| Crystal | System | Functional | Longest distance from Ca to its first shell of neighbours [Å] | Mean transverse strain [%] |
|---|---|---|---|---|
| CrB-type calcium monosilicide | [010] axis strained uniaxially by -2% | DFT (PBE) | 3.916 | 0.456 |